HSE06 predicts that a Si dangling bond (backed by three Si, a model of the Pb1 centre) with added Cl near the interface of Si4O5N2/Si(001) (1.1 Å on the silicon side of interface no. 2) (remark: one site in one model) has a net spin moment (charge state 0) of 0.00 μB, a length of the Cl atom's shortest bond, to Si (charge state 0) of 2.057 Å and an intrinsic atomic orbital (IAO) charge of the Cl atom (charge state 0) of -0.23 e. HSE06 gives an interstitial H atom near the interface of Al0.25Ga0.75N strained in-plane to GaN(0001) (N-face (000-1) GaN against Al0.25Ga0.75N, interface 2, 2.5 Å into the GaN, neighbours 1 N (charge +1) or 3 Ga (charge -1)) (remark: one site in one model) a net spin moment (charge state -1) of 0.00 μB, a length of the H atom's shortest bond, to Ga (charge state -1) of 1.825 Å and an intrinsic atomic orbital (IAO) charge of the H atom (charge state -1) of -0.25 e. HSE06 gives H interstitial near the Si(001) interface with Al2O3 (1.5 Å into the amorphous Al2O3 from interface 2, the lower (001) face of Si against Al2O3, bonded to 1 O at charge +1, bonded to 1 Si at charge -1) (remark: one site in one model) a net spin moment (charge state +1) of 0.00 μB, a length of the H atom's shortest bond, to O (charge state +1) of 0.991 Å and an intrinsic atomic orbital (IAO) charge of the H atom (charge state +1) of 0.41 e. HSE06 gives Ti adsorbed on free-standing single-layer 2H-MoSe2 (remark: such sites, shapes and spins missed their lab check) a net spin moment (charge +2) of 2 μB, a distance from the Ti atom to its nearest neighbour, Se (charge +2) of 2.54 Å, a height of the Ti atom above the sheet's outer atomic plane (charge +2) of 1.60 Å, a Bader charge of the Ti atom (charge +2) of 1.36 e, a net spin moment (charge +1) of 3 μB and a distance from the Ti atom to its nearest neighbour, Se (charge +1) of 2.57 Å. HSE06 predicts that near-interfacial V_O defect containing 2 added H atoms, a-HfO2 on a-In3GaZn2O8 (d_int = 0.0 Å (in a-HfO2, from interface #2)) (remark: one site in one model; the passivant doesn't stay bonded at the defect) has a net spin moment (charge state +4) of 0.00 μB. HSE06 gives a Si dangling bond (backed by two Si and one O) with added H near the interface of HfO2/SiO2 on Si(001) (model 2) (0.6 Å into the Si from interface 4, the lower (001) face of Si against SiO2) (remark: one site in one model) a net spin moment (charge state 0) of 0.00 μB. RPBE-D3(0) on r2SCAN+rVV10 geometries predicts that one carbon atom on free-standing single-layer hexagonal BN containing a single nitrogen vacancy (the relaxed defect's two sides differ, and one is called the upper, where it lands from below) has a net spin moment of 1 μB. HSE06 gives an O vacancy with added 2 F near the interface of orthorhombic Hf0.5Zr0.5O2(100) on amorphous SiO2 (0.3 Å into the orthorhombic Hf0.5Zr0.5O2 from interface 1) (remark: one site in one model; the defect moves or rebonds away from this site) a net spin moment (charge state +2) of 0.00 μB. r2SCAN gives an extra Mo atom in hydrogenated amorphous silicon, with 10% H (charge +2, mean over cells' lowest sites) (remark: a learned potential made the glass; charge or spin leaves the guest in some cells) a net spin moment of 0 μB. HSE06 gives a Si vacancy near the interface of SiO2 on the polar faces of 4H-SiC (1.3 Å into the 4H-SiC from interface 2, the C face, (000-1), of 4H-SiC against SiO2, at a site bonded to 4 C) (remark: one site in one model; the defect moves or rebonds away from this site) a net spin moment (charge state -2) of 0.00 μB and a shortest distance across the vacancy, C-C (charge state -2) of 1.59 Å. HSE06 predicts that a Si dangling bond (backed by two Si and one O) with P in place of the Si near the interface of HfO2 on Si(001) (depth 0.6 Å in the Si, lower (001) face against HfO2, interface 2) (remark: one site in one model) has a net spin moment (charge state +1) of 1 μB, a length of the P atom's shortest bond, to O (charge state +1) of 1.576 Å, an intrinsic atomic orbital (IAO) charge of the P atom (charge state +1) of 0.61 e and a largest Hirshfeld spin of one atom, on P (charge state +1) of 0.47 μB. HSE06+D3(BJ) predicts that an O vacancy near the interface of amorphous HfO2 on monolayer WSe2 (6.3 Å into the amorphous HfO2 from interface 2, at a site bonded to 3 Hf) (remark: one site in one model; the defect moves or rebonds away from this site) has a net spin moment (charge state +2) of 0.00 μB and a shortest distance across the vacancy, Hf-Hf (charge state +2) of 3.42 Å. HSE06 gives Cd on W's site in free-standing monolayer 2H-WSe2 (remark: the spin is unsure; such sites, shapes and spins missed their lab check) a net spin moment (charge 0) of 2 μB, a net spin moment (charge -1) of 3 μB and a net spin moment (charge -2) of 2 μB. HSE06 gives interstitial O near the interface of SiO2 on Si3N4 (2.9 Å into the amorphous Si3N4 from interface 1, bonded to 2 Si at charge +1, bonded to 2 Si at charge -2) (remark: one site in one model) a net spin moment (charge state -2) of 0.00 μB, a length of the O atom's shortest bond, to Si (charge state -2) of 1.639 Å and an intrinsic atomic orbital (IAO) charge of the O atom (charge state -2) of -0.91 e. HSE06 predicts that an O vacancy near the interface of amorphous Al2O3 on amorphous In3GaZn2O8 (2.0 Å into the amorphous Al2O3 from interface 1, at a site bonded to 2 Al + 1 In) (remark: one site in one model) has a net spin moment (charge state 0) of 0.00 μB and a shortest distance across the vacancy, Al-In (charge state 0) of 3.32 Å. HSE06 gives V_O defect in the interface region of a-Al2O3 on a-InGaZn4O7 (site in the amorphous Al2O3 film, 0.4 Å off interface 2, bonds to 2 aluminum and 1 indium) (remark: one site in one model) a net spin moment (charge state 0) of 0.00 μB and a shortest distance across the vacancy, Al-In (charge state 0) of 2.84 Å. HSE06 predicts that a Si dangling bond back-bonded to three Si atoms near the interface of a Si(001)/SiO2/Hf0.5Zr0.5O2 stack (0.6 Å below the upper SiO2/Si(001) interface (interface 1), in the Si) (remark: one site in one model) has a net spin moment (charge state +1) of 0.00 μB, a length of the Si atom's shortest bond, to Si (charge state +1) of 2.3 Å and an intrinsic atomic orbital (IAO) charge of the Si atom (charge state +1) of 0.18 e. HSE06 predicts that a Si dangling bond (backed by three Si, a centre of the Pb family) with added H near the interface of SiO2 on Si(001) (model 3) (0.9 Å into the Si from interface 1) (remark: one site in one model) has a net spin moment (charge state 0) of 0.00 μB. HSE06 predicts that interstitial molybdenum within the layer of free-standing single-layer 2H-MoS2 (remark: the same atoms are lower as another defect; such sites, shapes and spins missed their lab check) has a net spin moment (charge +1) of 1 μB, a net spin moment (charge 0) of 0.0 μB and a net spin moment (charge -1) of 1 μB. HSE06 gives an O vacancy near the interface of SiO2 on Si0.75Ge0.25(110) strained to Si (2.6 Å into the amorphous SiO2 from interface 2, at a site bonded to 2 Si) (remark: one site in one model) a net spin moment (charge state +1) of 1 μB, a shortest distance across the vacancy, Si-Si (charge state +1) of 3.91 Å and a largest Hirshfeld spin of one atom, on Si (charge state +1) of 0.66 μB. HSE06 gives interstitial H near the interface of Si3N4 on Si(001) (7.2 Å into the Si from interface 1, bonded to 2 Si at charge +1, bonded to 1 Si at charge -1) (remark: one site in one model) a net spin moment (charge state 0) of 1 μB, a length of the H atom's shortest bond, to Si (charge state 0) of 1.613 Å, an intrinsic atomic orbital (IAO) charge of the H atom (charge state 0) of -0.11 e and a largest Hirshfeld spin of one atom, on Si (charge state 0) of 0.23 μB. HSE06 gives H interstitial near the Ge(001) interface with GeO2 (1.7 Å from interface 1 in a-GeO2, bonded to 1 O for q = +1 and to 1 H for q = -1) (remark: one site in one model; its rebonding leaves an atom further out short of a bond; the defect moves or rebonds away from this site; its depth differs with its charge) a net spin moment (charge state -1) of 0.00 μB, a length of the H atom's shortest bond, to H (charge state -1) of 0.744 Å and an intrinsic atomic orbital (IAO) charge of the H atom (charge state -1) of -0.02 e. HSE06 predicts that Pt adatom on free-standing monolayer h-BN (remark: such sites, shapes and spins missed their lab check) has a net spin moment (charge -1) of 1 μB, a distance from the Pt atom to its nearest neighbour, N (charge -1) of 2.16 Å and a Bader charge of the Pt atom (charge -1) of -0.62 e. HSE06 gives V_O defect in the interface region of a-HfO2 on a-Al2O3 (4.1 Å from interface 2 in a-HfO2, coordinated by 3 Hf) (remark: one site in one model) a net spin moment (charge state +2) of 0.00 μB and a shortest distance across the vacancy, Hf-Hf (charge state +2) of 4.08 Å.